{"formula": "Co3Pd2Pt3", "sg": "P3m1", "xc": "DFT (PBEsol)", "volume per atom [Å^3/atom]": 13}